Crystal & Symmetry & System & Theory & Remark & Result & expt. \\
\hline
PtIr & - & (010) film, about 8 Å thick & DFT (PBE) & - & electron work function 5.52 eV & - \\
Cd6Mg5HgS6Te6 & P31m & - & PET-OMat-S+D3(BJ) (machine-learned potential) & - & ΔE_f -0.67 eV per atom & - \\
Nb2ZrC3 & #71 & - & PET-MAD-S 1.6 (machine-learned potential) & - & average volume per atom 11.8 A^3/atom & - \\
Al4AgCo (11-20) & #166 & 4.1 Å film & r2SCAN meta-GGA & doubtful & density of states N(E) averaged over approximately E_F ± 0.2 eV 0.490 states/eV per atom & - \\
FeNi & - & (101) film, about 8 Å thick, with Ru for the outermost Fe & DFT (PBE) & - & mean distance to the closest neighbouring atom 2.508 Å; thickness between the outermost atoms 6.253 Å; separation between a replacement atom and the closest atom in the rest of the thin film 2.512 Å & - \\
Pt3PdGe2Si2 & #6 & - & DFT (PBE) & doubtful: it includes the strain energy of another functional's geometry & mixing enthalpy with respect to Pmn21 Pd2GeSi and Pmn21 Pt2GeSi -12.35 meV per atom & - \\
ordered Ga0.8Al0.2P0.4As0.6 (11-20) & #160 & 7.9 Å film & optB88-vdW & doubtful: it includes the strain energy of another functional's geometry & surface formation energy 0.80 J/m2 & - \\
ordered Hf0.5Zr0.5Se2 & #12 & sheet, 2 layers & HSE06 hybrid DFT & - & E_vac − E_VBM 5.94 eV & - \\
ordered Hf0.25Zr0.75Mn2 & #156 & - & SevenNet-0 (machine-learned potential) & - & arithmetic mean of the Voigt and Reuss shear moduli 19.14 GPa; E_VRH 55.27 GPa; max. Γ phonon freq. (computed cell) 228.8 cm^-1; mixing enthalpy with respect to P63/mmc ZrMn2 and P63/mmc HfMn2 -0.548 meV per atom; isotropic Poisson ratio (VRH) 0.444; longitudinal wave velocity of the polycrystalline aggregate 4.711 km/s & - \\
Ga3AsSb2 (100) & #44 & 8.6 Å film & PET-MAD-S 1.6 (machine-learned potential) & - & surface formation energy 0.58 J/m2 & - \\
AlZrN2 & #164 & point defect C_N, 25% C & DFT (PBEsol) & - & density of states N(E) averaged over approximately E_F ± 0.4 eV 0.216 states/eV per atom & - \\
BiSbI6 & R3 & sheet, 2 layers & PBE+D3(BJ) & - & theoretical E_gap 2.21 eV & - \\
2H delafossite copper indium oxide & - & - & HSE06 hybrid DFT & - & theoretical widest DOS gap near the Fermi level E_F 1.746 eV; theoretical occupied-unoccupied gap 1.746 eV & - \\
Cd5ZnO6 & P-3m1 & neutral Zn-on-Cd antisite (site 2 of 3), 36-atom cell & DFT-LDA & - & theoretical occupied-unoccupied gap 0.000 eV & - \\
molybdenum digermanide & - & (001) film, about 8 Å thick, with Al for the outermost Ge & DFT (PBEsol) & - & mean distance to the closest neighbouring atom 2.614 Å; thickness between the outermost atoms 6.649 Å; separation between a replacement atom and the closest atom in the rest of the thin film 2.593 Å & - \\
rhombohedral antimony triselenide & - & sheet, 2 layers & PBE+D3 & - & electron affinity (EA) 4.83 eV & Sb2Se3 (Pnma): electron affinity 4.15 eV \\
TaSnSe4 & P-3m1 & neutral Sn vacancy, 24-atom cell & PBE+D3(BJ) & - & mean outward relaxation of the nearest neighbours around the defect -0.118 Å; max. displacement of host atoms 0.129 Å & - \\
GdFeO3-type TiYO3 (001) & - & 10.4 Å film & DFT-LDA & - & electron work function 3.34 eV & - \\
gallium(III) phosphide & #156 & point defect Cd_Ga, 1 in 18 & DFT (PBEsol) & - & cell length a 3.844 Å; unit cell dimension c 6.336 Å; average distance from the dopant site to its 4 nearest neighbors 2.483 Å; per-atom volume change ΔV/V_0 1.007 % & - \\
Sc3Y2N5 & I4/mmm & (110) surface, 7.1 Å film & r²SCAN+D3(BJ)-ATM & - & electron affinity (EA) 2.75 eV & - \\
ordered Al0.25In0.75P0.5Sb0.5 & #8 & - & DFT (PBE) & - & arithmetic mean of the Voigt and Reuss shear moduli 26.52 GPa; E_VRH 67.21 GPa; max. Γ phonon freq. (computed cell) 380.9 cm^-1; mixing enthalpy with respect to Cm In2PSb and Cm Al2PSb 10.14 meV per atom; isotropic Poisson ratio (VRH) 0.267; Vickers hardness (empirical model) 4.005 GPa & - \\
ZrSnSSe3 & Cm & - & PBE+D3(BJ) & - & cell length a 13.72 Å; unit-cell parameter b 3.752 Å; unit cell dimension c 13.04 Å; calculated density 5.409 g/cc; mean distance to the closest neighbouring atom 2.635 Å; β (conventional cell) 118.8 degrees & - \\
ordered Cd0.5Zn0.5S & #156 & - & HSE06@PBE & - & theoretical widest DOS gap near the Fermi level E_F 2.391 eV; theoretical occupied-unoccupied gap 2.391 eV & - \\
GaCCl & #164 & sheet, 2 layers & rev-vdW-DF2 & - & electron work function 6.11 eV & - \\